Formula	Case	Method	Remark	E_pen through the adlayer (relative to the gas phase) [eV]
Ir(acac)(CO)2 adsorbed on Ir(111) precovered with 2.5 acac per nm²	1.61 nm² cell, acac: acetylacetonate	optB88-vdW//rev-vdW-DF2	a rough estimate, and no saddle; the path's top lies elsewhere	0.76
TiCl4 on Si-terminated C54 TiSi2(111) with 10.3 preadsorbed Cl atoms per nm²	periodic surface cell of 1.36 square nanometres	r²SCAN+rVV10//rev-vdW-DF2	may include a further rebuilding of the surface; a rough estimate, and no saddle; the path's top lies elsewhere	0.85
SiH4 adsorbed on Co/Si-terminated CoSi(100) precovered with 8.5 Cl per nm²	1.17 nm² cell	optB88-vdW//rev-vdW-DF2	a rough estimate, and no saddle	0.30
Al(CH3)2Cl/θ-CuAl2(001) (Al termination, CH3 precoverage 6.8 nm⁻²)	periodic surface cell of 1.46 square nanometres	rev-vdW-DF2	a rough estimate, and no saddle	0.18
Mo(CO)6 on CO/Mo(110) at a precoverage of 9.1 CO/nm²	periodic surface cell of 1.75 square nanometres	rev-vdW-DF2	a rough estimate, and no saddle; the path's top lies elsewhere	0.21
Ru(C2H5)Cp(CO)2 adsorbed on Ru(0001) precovered with 5.0 C2H5 per nm²	periodic surface cell of 1.59 square nanometres	RPBE//rev-vdW-DF2	the search may have missed a lower arrangement of the layer; a rough estimate, and no saddle; the path's top lies elsewhere	2.75
Ni(dmap)2 adsorbed on Ni-terminated δ-Ni2Si(100) (axes b < a < c) precovered with 5.1 I per nm²	1.57 nm² cell, dmap: 1-dimethylamino-2-propoxide	RPBE//rev-vdW-DF2	a rough estimate, and no saddle	4.03
Al(CH3)3 on Cp-covered NiAl(110) (mixed Al/Ni termination, initially 3.7 Cp ligands per nm²)	periodic surface cell of 1.64 square nanometres	r²SCAN+rVV10//rev-vdW-DF2	a rough estimate, and no saddle	0.11
IrH(PF3)4 adsorbed on Si-terminated IrSi(011) (axes b < a < c) precovered with 5.1 Cl per nm²	periodic surface cell of 1.57 square nanometres	rev-vdW-DF2	a rough estimate, and no saddle	0.57